Simulation summary

Compound	Case	Method	Remark	est. post-escape outward K.E. of AlCl<sub>3</sub> (recoil energy 5.869 eV) [eV]	est. post-escape outward K.E. of AlCl<sub>3</sub> (recoil energy 6.192 eV) [eV]	est. post-escape outward K.E. of AlCl<sub>3</sub> (recoil energy 6.533 eV) [eV]
HCl-modified (5.4 nm⁻²) reconstructed a-Al<sub>2</sub>O<sub>3</sub> surface with OH	recoil ejection of AlCl3 from the surface, kick along the outward normal to the group AlCl3 as a whole, which has 1 Al-O bond to the surface and whose Al lies 1.57 Å below the highest atom, 1.11 nm² cell at 0 K	r²SCAN molecular dynamics	not checked against measurements; a learned potential made the glass	0.06	0.34	0.71